YbAg2 in I4/mmm, #139 by r2SCAN → bulk resistivity times mean free path along the axis where the product is largest 16.2 ×10⁻¹⁶ Ω m²
Mn5Co6Ru in Cmmm, #65 by r2SCAN → bulk resistivity times mean free path along the axis where the product is largest 14.7 ×10⁻¹⁶ Ω m², current spin polarization 63 %
W2Mn3Fe in R-3m, #166 by r2SCAN → bulk resistivity times mean free path along the axis where the product is largest 27.5 ×10⁻¹⁶ Ω m²
Ni2CuSn in Pmmn, #59 by r2SCAN → bulk resistivity times mean free path along the axis where the product is largest 13.9 ×10⁻¹⁶ Ω m²
La3MgIn12 in P4/mmm, #123 by r2SCAN → bulk resistivity times mean free path along the axis where the product is largest 27.6 ×10⁻¹⁶ Ω m²
Nb8W2Mo in C2/m, #12 by r2SCAN → bulk resistivity times mean free path along the axis where the product is largest 7.79 ×10⁻¹⁶ Ω m²
MnZn2 in I4/mmm, #139 by r2SCAN → bulk resistivity times mean free path along the axis where the product is largest 9.15 ×10⁻¹⁶ Ω m², current spin polarization 43 %
Ag3MnF8 in C222, #21 by r²SCAN+U → bulk resistivity times mean free path along the axis where the product is largest 296 ×10⁻¹⁶ Ω m², current spin polarization 99 %
SmPdSb2 in P4/nmm by r2SCAN → bulk resistivity times mean free path along the axis where the product is largest 40.3 ×10⁻¹⁶ Ω m²
Hf3Cu5 in P4/mmm, #123 by r2SCAN → bulk resistivity times mean free path along the axis where the product is largest 48.0 ×10⁻¹⁶ Ω m²
Ti5VIr6 in Immm, #71 by r2SCAN → bulk resistivity times mean free path along the axis where the product is largest 36.3 ×10⁻¹⁶ Ω m²
Zr2Fe3Cu in P6_3/mmc, #194 by r2SCAN → bulk resistivity times mean free path along the axis where the product is largest 25.1 ×10⁻¹⁶ Ω m²